N vacancy close to the GaN(1-100)/SiO2 interface (d = 1.7 Å from interface 1 into GaN, NN: 4 Ga) was studied in HSE (remark: one site in one model; a metastable level; includes a wider rearrangement of the stack; this method missed its lab check; includes rebonding), where its vertical transition level relative to the valence band maximum of GaN, q = 0 → -1 equals 3.75 eV, its E(q = -1, geometry of q = 0) − E(q = -1, relaxed geometry) equals 0.77 eV, its vertical transition level relative to the valence band maximum of GaN, q = -1 → 0 equals 1.81 eV, its E(q = 0, geometry of q = -1) − E(q = 0, relaxed geometry) equals 1.17 eV and its configuration coordinate displacement ΔQ for the 0/-1 transition equals 12.2 amu^½ Å.